Calculated properties

At the PBEsol level, the (110) facet of CaScZnGa [F-43m, No. 216] (film thickness 12.2 Å) shows a density of states within about 0.2 eV of the Fermi level of 0.546 states/eV per atom.